DFT results

r2SCAN + transition-state theory with a kT/h prefactor predicts that a C DB backed by three Si atoms near the 4H-SiC(1-100)/SiO2 interface (1.2 Å into the 4H-SiC from interface 2, total charge 0, reaction: C• + H2 → C-H + H) (remark: one path at one site in one model; the same calculation in HSE06 missed its lab check) has a log10 of the zero-point-corrected forward rate per second (at 125 °C) of 3.6, a log10 of the zero-point-corrected forward rate per second (at 400 °C) of 7.7, a log10 of the zero-point-corrected reverse rate per second (at 125 °C) of 7.2 and a log10 of the zero-point-corrected reverse rate per second (at 400 °C) of 9.8.

r2SCAN meta-GGA gives a cadmium atom occupying a silicon lattice site (CdSi) in orthorhombic titanium disilicide (No. 70) a Bader charge of Cd of -0.23 e, a magnetic moment of Cd of 0 μB, a relaxation volume of 10.8 Å³, a shortest Cd-Si distance of 2.64 Å and a shortest Cd-Ti distance of 2.67 Å.

HSE06-D3(BJ) on r2SCAN+rVV10 geometries predicts that an antiparallel ZnBr2/HfSe2 heterobilayer (CdI2-type ZnBr2 on top) in AbC BaC stacking (atomic planes listed from the bottom, A/B/C for anions, layers strained to share one in-plane unit cell) (remark: not checked against measurements; sensitive to the layer spacing, which this method didn't relax) has an energy relative to AbC AcB stacking of 10.72 meV per unit cell.

r2SCAN+rVV10 predicts that the band of the bend of OH bonded to Si (mixed with the Si-O stretch of OH bonded to Si; motion of the slab's own bonds; one mode per cell) on Si0.5Ge0.5(100), dimers OH-terminated on Si and H-terminated on Ge, alternating sides along the row (cell area 1.2 nm²) (remark: one random arrangement of the alloy) has a harmonic wavenumber of 886 cm-1.

HSE06 hybrid DFT gives a cobalt atom occupying a hafnium lattice site (CoHf) in ordered Hf0.5Zr0.5O2 (No. 7) (polar orthorhombic phase, Hf and Zr in alternate (001) planes, charge -3, spin 1, about C1 symmetry, nucleus: O with 1 Hf at 2.08 Å, 2 Zr at 2.11 to 2.17 Å and 1 Co at 2.35 Å, 2.35 Å from the atom with the most spin) an isotropic ¹⁷O hyperfine coupling a of -11.5 MHz, an axial ¹⁷O hyperfine coupling b (A∥ = a + 2b) of -2.13 MHz, a quadrupole coupling eQVzz/h of ¹⁷O of 1.35 MHz, a field-gradient asymmetry η of 0.68, a net spin on the atom (in its Voronoi cell) of 0.015 electrons and a net s spin on the atom (in its PAW sphere) of 0.003 electrons.

LAK ΔSCF on r2SCAN geometries predicts that a Ga atom (with a share of the trapped electrons; neighbours O at 1.88, 1.89 and 1.89 Å; nearest metal In at 2.75 Å; 1.5 Å from the defect) at an O vacancy (charge 0; the missing O was bonded to 2 In and 1 Ga; nearest metals Ga at 1.5 Å, In at 1.6 Å, In at 2.3 Å, In at 3.2 Å and In at 3.5 Å) in amorphous In-Ga-Zn-O (In:Ga:Zn = 10:1:1) (remark: not checked against measurements; a learned potential made the glass) has a core-level Ga 2p binding-energy shift (relative to its element's mean in the defect-free film) of 0.02 eV.

harmonic transition-state theory on optB88-vdW//rev-vdW-DF2 gives the reaction Ir(acac)(CO)2* + O* → Ir(CH3C(O)CC(CH3)O)(CO)2* + OH* on Ir(111) precovered with 7.4 O per nm² (1.61 nm² cell, acac: acetylacetonate) (remark: the same calculation in rev-vdW-DF2 missed its lab check on clean surfaces' barriers; the barrier may be far too high, as the path may not begin at the reactant's lowest pose; may be too fast, as any rise to the separated fragments isn't counted) a log10 of the forward rate constant in s⁻¹ (200 °C, per site at unit coverages) of -10.0, a log10 of the forward rate constant in s⁻¹ (300 °C, per site at unit coverages) of -6.2 and a log10 of the forward rate constant in s⁻¹ (400 °C, per site at unit coverages) of -3.6.

HSE06 hybrid DFT gives a boron atom occupying a magnesium lattice site (BMg) in magnesium monoxide (overall spin moment 1 μB when the defect charge is 0, 0 μB when it is -1) (remark: one vibration describes it poorly; such values missed their lab check) a Huang Rhys factor (charge 0, from the geometry of charge -1) of 37, an effective phonon energy (charge 0, along the 0/-1 configuration coordinate) of 76 meV, an effective phonon energy (charge -1, along the 0/-1 configuration coordinate) of 48 meV and an emission width at 0 K (hole capture at charge -1) of 0.56 eV.

ωB97M-V/SMD//B3LYP-D4 gives the second transition state in the aqueous cleavage of the Si-O bond of Si(NH2)2(OH)-OSiH3 (a cluster model of silicon oxynitride) by H2F3⁻ (3 further explicit waters, etchant at 1 mol/L, associative path; at this point: H transfer) a Si-O Wiberg bond order (bond to the leaving group) of 0.69, an intrinsic atomic orbital charge on the central Si of 1.88 e and an intrinsic atomic orbital charge on the leaving O of -1.02 e.

TASK on r2SCAN geometries predicts that AlP (F-43m) with a substitutional tellurium concentration of 1.5×10²¹ cm⁻³ (6.25% of the phosphorus sublattice) (neutral dopants arranged periodically, fixed undoped r2SCAN cell, without spin-orbit interaction) (remark: not checked against measurements) has a band velocity relative to the undoped band's (corrected for the array's band folding, at the Fermi surface) of 1.07, a spectral weight kept by the unfolded band (at the Fermi surface) of 84 %, a share of the band on Te (at the Fermi surface) of 4.8 % and a share of the band on the replaced atom before doping (at the Fermi surface) of 2.9 %.

r2SCAN+rVV10 predicts that the band of the umbrella of CH3 bonded to N (one mode per cell) at the reacting site after the step Ge-H* + Hf(NEtMe)4 → Ge-NEtMe* + HfH(NEtMe)3 on H-terminated Ge(100)-(2×1) (one H per dimer atom) (cell area 1.3 nm²) (remark: the product may have lower forms) has a harmonic wavenumber of 1432 cm-1.

rev-vdW-DF2 gives an ordered monolayer of the thiol C11H24S (R-SH → RS* + H*, R = undecyl, H* on a surface anion) on clean AlN(10-10) surface (remark: not checked against measurements; a small difference, which magnifies errors) a reaction energy per added molecule (on going from 2.59 to 3.24 per nm², negative if favourable) of -4.0 eV and a reaction energy per added molecule (on going from 3.24 to 4.32 per nm², negative if favourable) of -3.6 eV.

harmonic transition-state theory on r2SCAN+rVV10//rev-vdW-DF2 gives the reaction Ru(C2H5)Cp(CO)2* → Ru(C2H5)(CO)2* + (Cp)* on Ru(0001) precovered with 7.5 CO per nm² (surface cell area 1.59 nm²) (remark: the same calculation in rev-vdW-DF2 missed its lab check on clean surfaces' barriers; DFT didn't follow the whole path; may be too fast, as any rise to the separated fragments isn't counted) a log10 of the forward rate constant in s⁻¹ (200 °C) of -1.6, a log10 of the forward rate constant in s⁻¹ (300 °C) of 1.0, a log10 of the forward rate constant in s⁻¹ (400 °C) of 2.9 and a log10 of the reaction probability per collision from the gas (300 °C, if the layer doesn't block it) of 0.0.

r2SCAN meta-GGA predicts that B on Si's site next to Mg on Si's site in alpha-quartz SiO2 (P3221) (charge -1) has a Bader charge of O (one atom 3.0 Å from the defect's centre) of -1.59 e, a Bader charge of Si (one atom 3.1 Å from the defect's centre) of 3.25 e, a Bader charge of O (one atom 3.1 Å from the defect's centre) of -1.61 e, a Bader charge of Si (one atom 3.5 Å from the defect's centre) of 3.24 e, a Bader charge of O (one atom 3.6 Å from the defect's centre) of -1.61 e and a Bader charge of Si (one atom 3.6 Å from the defect's centre) of 3.23 e.

ωB97M-V//ωB97X-D3(BJ) predicts that gaseous Pt(NH2)2F4 (remark: spin-contaminated; a species has a lower, rearranged form) has a ground-state spin multiplicity of 1.

LAK on r2SCAN geometries predicts that a Ga atom (bonded to 4 O; 3.67 Å from the defect) at an O vacancy (charge 0; the missing O was bonded to 3 Ga; nearest metals Ga at 1.5 Å, Ga at 1.7 Å, Ga at 2.4 Å, Ga at 3.1 Å and Ga at 3.4 Å) in a-Ga-Zn-O (cation ratio Ga:Zn = 5:1) (remark: such values missed their lab check; a learned potential made the glass) has a quadrupole coupling C_Q of ⁷¹Ga of 7.6 MHz.